Simulation summary

We ran HSE06 on neutral V$_\text{O}$ (site 3 of 4) in KB$_2$TaO$_6$ (Pmn2$_1$) (calculated in a cell of 40 atoms) and found that its calculated max. energy gap near E$_F$ is 3.336 eV and its calculated electronic gap between occupied and empty levels is 3.336 eV.